| Formula | Space group | Case | Functional | Remark | Result |
|---|---|---|---|---|---|
| NbZr3C2N2 | Cmmm, #65 | on the lattice of HfZr3C2N2 | GGA-PBEsol | - | phonon-limited resistivity at 300 K 21.5 μΩ cm |
| Cd2HgZn3Te6 | P3m1, #156 | - | GGA-PBEsol | without LO-TO splitting | highest zone-center phonon 191 cm⁻¹ |
| Mg3GaN | Pm-3m | - | LDA | - | formation energy -0.52 eV per atom |
| MgZr | P4/nmm, #129 | - | HSE06 | doubtful: it includes the strain energy of another functional's geometry | formation energy -0.03 eV per atom |
| SiGe3S6Se2 | P1, #1 | - | HSE06+D3(BJ) | - | volume 25.2 Å³ per atom |
| Ti4Co2AlGa5 | I4mm, #107 | - | HSE06 | - | density of states within about 0.4 eV of the Fermi level 0.461 states/eV per atom; spin polarisation near the Fermi level -21.14 %; largest spin moment on one atom 1.425 μB |
| VTi2W3 | P4/mmm, #123 | - | HSE06 | - | density of states within about 0.2 eV of the Fermi level 1.094 states/eV per atom |
| HfPtPdAu | I-4m2, #119 | on the lattice of HfPtPdCu | PET-OMAD-S (machine-learned potential) | - | lowest optical phonon at the zone centre (negative if imaginary) 130.3 cm⁻¹ |
| Sc2Te | I4/mmm, #139 | - | GGA-PBEsol | - | density of states within about 0.2 eV of the Fermi level 0.931 states/eV per atom; shear modulus (Hill average) 36.88 GPa; Young's modulus (Hill average) 95.63 GPa; elastic constant C11 112.0 GPa; elastic constant C12 63.30 GPa; elastic constant C13 53.33 GPa |
| RbNaSe | P4/nmm, #129 | - | MACE-MPA-0 (machine-learned potential) | - | shear modulus (Hill average) 11.02 GPa; Young's modulus (Hill average) 27.99 GPa; elastic constant C11 38.99 GPa; elastic constant C12 5.94 GPa; elastic constant C13 15.42 GPa; elastic constant C33 30.57 GPa |
| Na3YO3 | Pm-3m | - | r²SCAN | - | mean lattice thermal conductivity at 300 K 13.83 W/(m K); mean lattice thermal conductivity at 300 K with a single isotope of each element 13.84 W/(m K) |
| BaRh2GeAs | Fmm2, #42 | - | GGA-PBEsol | - | volume 20.8 Å³ per atom |